{"formula": "amorphous HfO2 film surface carrying 6.7 fluorine atoms per nm²", "case": "reaction Hf(NH3)* + 4 F* → Hf vacancy + HfF4(NH3)(g) at a top Hf atom (originally bonded to 5 F and 1 O), surface area of 1.19 nm² per cell", "xc": "ωB97M-V//r2SCAN+rVV10", "remark": "not checked against measurements; a state may be metastable; one patch of a glass that a learned potential made; the surface is metastable, as it has a lower form", "desorption energy of the etch product [eV]": 4.85}
{"formula": "GaF3(01-12) at its fivefold site", "case": "reaction Ga(NH3)2* + 3 F* → Ga vacancy + GaF3(NH3)2(g) at a top Ga atom (originally bonded to 5 F), surface area of 2.01 nm² per cell", "xc": "RPBE//r2SCAN+rVV10", "remark": "not checked against measurements; a state may be metastable", "desorption energy of the etch product [eV]": 1.69}
{"formula": "MgF2 surface with (110) orientation", "case": "reaction Mg(hfac)* + F* → Mg vacancy + MgF(hfac)(g) at a top Mg atom (originally bonded to 5 F), surface area of 1.58 nm² per cell", "xc": "RPBE//r2SCAN+rVV10", "remark": "not checked against measurements", "desorption energy of the etch product [eV]": 3.02}
{"formula": "fluorinated wurtzite ZnO(10-10) with 11.9 F/nm²", "case": "reaction Zn(py)2* + 2 F* → Zn vacancy + ZnF2(py)2(g) (py = pyridine) at a top Zn atom (originally bonded to 4 F and 1 O), surface area of 1.34 nm² per cell", "xc": "r2SCAN+rVV10", "remark": "not checked against measurements; the surface is metastable, as it has a lower form", "desorption energy of the etch product [eV]": 3.57}
{"formula": "AlOF in the amorphous phase", "case": "reaction Al(NMe2)3* → Al vacancy + Al(NMe2)3(g) at a top Al atom (originally bonded to 4 F and 2 O), restructured surface, 1.39 nm² supercell", "xc": "ωB97M-V//r2SCAN+rVV10", "remark": "not checked against measurements; a state may be metastable; one site of one small amorphous model", "desorption energy of the etch product [eV]": 4.04}
{"formula": "surface site with coordination number 5 on α-AlF3(01-12)", "case": "reaction AlBr3* → Al vacancy + AlBr3(g) at a top Al atom (originally bonded to 5 F), surface area of 1.92 nm² per cell", "xc": "HSE06-D3(BJ)//r2SCAN+rVV10", "remark": "not checked against measurements; a state may be metastable", "desorption energy of the etch product [eV]": 2.71}
{"formula": "CuCl2(001)", "case": "reaction Cu(CH3)* + Cl* → Cu vacancy + CuCl(CH3)(g) at a top Cu atom (originally bonded to 4 Cl), 1.67 nm² cell", "xc": "rev-vdW-DF2//r2SCAN+rVV10", "remark": "not checked against measurements; a lower magnetic state may exist; a state may be metastable; an electron also moves, which the equation doesn't show; its electronic state is in doubt", "desorption energy of the etch product [eV]": 3.01}
{"formula": "fluorinated bixbyite Y2O3(111), with 3.1 F per nm²", "case": "reaction Y(acac)3* → Y vacancy + Y(acac)3(g) at a top Y atom (originally bonded to 3 O and 3 F), 1.94 nm² cell", "xc": "r2SCAN+rVV10", "remark": "not checked against measurements; a state may be metastable", "desorption energy of the etch product [eV]": 6.28}
{"formula": "HfF4(100)", "case": "reaction Hf(CO)2* + 4 F* → Hf vacancy + HfF4(CO)2(g) at a top Hf atom (originally bonded to 6 F), 1.52 nm² cell", "xc": "RPBE//r2SCAN+rVV10", "remark": "not checked against measurements", "desorption energy of the etch product [eV]": 0.20}
{"formula": "clean In2O3(111) surface of the bixbyite phase", "case": "reaction InCl3(TMEDA)* + 3 H* (on O) → In vacancy holding 3 H + InCl3(TMEDA)(g) (TMEDA = tetramethylethylenediamine) at a top In atom (originally bonded to 5 O), surface area of 1.78 nm² per cell", "xc": "rev-vdW-DF2//r2SCAN+rVV10", "remark": "not checked against measurements; a state may be metastable; the last uptake includes an O atom's return to its site", "desorption energy of the etch product [eV]": 2.55}
{"formula": "F-terminated α-Al2O3(0001) (10.2 F/nm²)", "case": "reaction Al(NH3)2* + 3 F* → Al vacancy + AlF3(NH3)2(g) at a top Al atom (originally bonded to 3 F and 3 O), restructured surface, 1.37 nm² supercell", "xc": "RPBE//r2SCAN+rVV10", "remark": "not checked against measurements; a state may be metastable; the starting site has a lower form; the surface has many rebuilt forms, and lower ones may exist", "desorption energy of the etch product [eV]": 2.78}
{"formula": "F-covered monoclinic ZrO2(-111), 18.0 F atoms/nm²", "case": "reaction Zr(py)2* + 4 F* → Zr vacancy + ZrF4(py)2(g) (py = pyridine) at a top Zr atom (originally bonded to already come out onto the surface, 6.4 Å from its site, and has 6 F), restructured surface, 1.33 nm² supercell", "xc": "rev-vdW-DF2//r2SCAN+rVV10", "remark": "not checked against measurements; crowded by its periodic images; includes a rearrangement of the surface; the surface has many rebuilt forms, and lower ones may exist; the surface is metastable, as it has a lower form", "desorption energy of the etch product [eV]": 3.20}